According to r²SCAN, Ir1 Pd1 V2 (Pmmn) has a V 3d partial density of states at the Fermi level per eV per V atom of 0.90, an Ir 5d partial density of states at the Fermi level per eV per Ir atom of 0.32 and a Pd 4d partial density of states at the Fermi level per eV per Pd atom of 0.13.